First-principles data

TiAg2Pt [P4/mmm] / r2SCAN-L / electronic DOS in a window of about ±0.2 eV centered on the Fermi energy 0.817 states/eV per atom / mean magnitude of the group velocity on the Fermi surface 3.549 10⁵ m/s / spin polarization near the Fermi level 38.77 % / largest local magnetic moment (spin contribution) 0.943 μB
PdCu5 [P-62m, hexagonal] / GGA-PBEsol / electronic DOS in a window of about ±0.2 eV centered on the Fermi energy 0.352 states/eV per atom / arithmetic mean of the Voigt and Reuss shear moduli 51.74 GPa / Hill-averaged Young's modulus 141.2 GPa / C11 249.2 GPa / C12 158.4 GPa / C13 113.7 GPa
rock salt YAs [Fm-3m, cubic] / GGA-PBEsol / electronic DOS in a window of about ±0.2 eV centered on the Fermi energy 0.117 states/eV per atom / arithmetic mean of the Voigt and Reuss shear moduli 53.99 GPa / Hill-averaged Young's modulus 133.0 GPa / C11 199.9 GPa / C12 24.05 GPa / C44 38.52 GPa
Y3GaSe2 [Immm, orthorhombic] / SCAN / electronic DOS in a window of about ±0.2 eV centered on the Fermi energy 0.206 states/eV per atom
Nb2Mo2CN3 [P3m1, trigonal], P = 1.5 GPa / revTPSS / electronic DOS in a window of about ±0.2 eV centered on the Fermi energy 0.372 states/eV per atom
ordered Sn0.5Si0.125Ge0.375 [R3m, rhombohedral], -0.75% strain applied along the [0001] axis / HLE17 / electronic DOS in a window of about ±0.2 eV centered on the Fermi energy 0.090 states/eV per atom
SrMg6As2 [P4/mmm, tetragonal], P = 3 GPa / DFT-LDA (remark: doubtful) / electronic DOS in a window of about ±0.2 eV centered on the Fermi energy 0.366 states/eV per atom
InSc2CSn [P4/mmm, tetragonal] / AM05 / electronic DOS in a window of about ±0.2 eV centered on the Fermi energy 0.414 states/eV per atom
La2RhPdB2N2 [P-4m2, tetragonal] / TM / electronic DOS in a window of about ±0.2 eV centered on the Fermi energy 0.294 states/eV per atom
shandite-type Ni3In2Se2, +1% biaxial strain parallel to (0001) / r2SCAN meta-GGA / electronic DOS in a window of about ±0.2 eV centered on the Fermi energy 0.510 states/eV per atom / strain energy per atom 1.338 meV atom⁻¹ / average in-plane normal stress (+ tensile, − compressive) 1.346 GPa
HfPdCu [I4mm, tetragonal], -1.5% biaxial strain parallel to (110) / WC / electronic DOS in a window of about ±0.2 eV centered on the Fermi energy 0.396 states/eV per atom / mean magnitude of the group velocity on the Fermi surface 4.956 10⁵ m/s
TaN [P-62m, hexagonal] / HSE06 hybrid DFT / electronic DOS in a window of about ±0.2 eV centered on the Fermi energy 0.065 states/eV per atom